Computed values

## monoclinic ZrO2, Cu_Zr, charge 0, spin 1/2, about C1 symmetry, nucleus: Zr with 7 O at 2.04 to 2.27 Å, 4.74 Å from the atom with the most spin
r2SCAN on HSE06 geometries results
remark: hardly checked against measurements for such a metal; the isotropic part lacks core polarization; in a test radical the isotropic part was over 25% off the all-electron value
⁹¹Zr dipolar hyperfine term T (A∥ = a_iso + 2T): -0.82 MHz